{"formula": "a Si dangling bond (backed by three O) near the interface of SiO2 on Si(001) under 1.5% biaxial compression", "case": "3.3 Å into the amorphous SiO2 from interface 2", "xc": "HSE06 hybrid DFT", "remark": "one site in one model; shallow levels aren't counted", "Fermi-level-independent charge state within the band gap of Si [e]": 0.00}